BaSr2CaMg4Co4Sn8 in I4/mmm, No. 139 was studied in PBEsol, where its formation energy equals -0.26 eV per atom.
Ag2ZrSSe2 in Cmc21 was studied in rSCAN (remark: doubtful: it includes the strain energy of another functional's geometry), where its formation energy equals -0.79 eV per atom.
Within r2SCAN, HgB2GeO6 in R-3, No. 148 is found to have a formation energy of -1.92 eV per atom.
Within HSE06, Hf2WNi4Ge4 in Immm is found to have a formation energy of -0.43 eV per atom.
Within PBEsol, YCuSi in P63/mmc, No. 194 is found to have a formation energy of -0.73 eV per atom.
Within SCAN, Mg2HgCdSe4 in P3, No. 143 (remark: doubtful: it includes the strain energy of another functional's geometry) is found to have a formation energy of -0.93 eV per atom.
Within TPSS, K2Hf2O5 in C2/m, No. 12 is found to have a formation energy of -2.85 eV per atom.
ZrV2N in Cmmm, No. 65 was studied in RPA@r2SCAN (remark: doubtful: it includes the strain energy of another functional's geometry), where its formation energy equals -0.75 eV per atom.
Al4ZrGeSe10 in Amm2, No. 38 was studied in AM05 (remark: doubtful: it includes the strain energy of another functional's geometry), where its formation energy equals -0.63 eV per atom.
Within PET-OMAD-S (machine-learned potential), SnC6Si in Amm2, No. 38 is found to have a formation energy of 0.77 eV per atom.
Within r2SCAN, Ba2CuO2F2 in I4/mmm, No. 139 is found to have a formation energy of -2.88 eV per atom.
Ru2Ir3Ag3 in Pmm2, No. 25 was studied in HSE06 (remark: doubtful: it includes the strain energy of another functional's geometry), where its formation energy equals 0.53 eV per atom.
MgAg2SiSe4 in I-42m, No. 121 was studied in PBEsol, where its formation energy equals -0.46 eV per atom.
Ti3Pt2Ni in P21/m, No. 11 was studied in SevenNet-0 (machine-learned potential), where its formation energy equals -0.82 eV per atom.
Cd2Hg2S2SeTe in Amm2, No. 38 was studied in PBEsol, where its formation energy equals -0.33 eV per atom.
Within r2SCAN+rVV10, ZrTi2PtSi4 in Pm (remark: doubtful: it includes the strain energy of another functional's geometry) is found to have a formation energy of -0.64 eV per atom.
Within MACE-MPA-0 (machine-learned potential), Pd7Co in I4/mmm, No. 139 (remark: not the ground state) is found to have a formation energy of 0.03 eV per atom.
Au2GeSe3 in Cc, No. 9 was studied in HSE06 (remark: doubtful: it includes the strain energy of another functional's geometry), where its formation energy equals -0.15 eV per atom.
CaTiPb2O6 in F-43m, No. 216 was studied in BEEF-vdW (remark: doubtful: it includes the strain energy of another functional's geometry), where its formation energy equals -1.94 eV per atom.
Within AM05, NiAs-type PtSn is found to have a formation energy of -0.49 eV per atom. Measurements on it find a formation enthalpy of -117 kJ/mol (NiAs type, 298 K).
Within PET-OMAD-S (machine-learned potential), In5AlN3P3 in P3m1, No. 156 is found to have a formation energy of -0.09 eV per atom.
Mg4ZnSeTe4 in R3m, No. 160 was studied in r2SCAN, where its formation energy equals -1.02 eV per atom.
Within MACE-MPA-0+D3(BJ) (machine-learned potential), BiSb3P4Te4 in P1 is found to have a formation energy of 0.11 eV per atom.
Within AM05, V2InC in P63/mmc, No. 194 (remark: doubtful: it includes the strain energy of another functional's geometry) is found to have a formation energy of -0.42 eV per atom.